Q: What does PBE0 give for P on Ge's site next to Si on Ge's site in α-quartz GeO2 (P3121)?
A: The binding energy for P_Ge^1+ + Si_Ge^0 → (P_Ge–Si_Ge)^1+ (isolated defects minus complex) is -0.05 eV.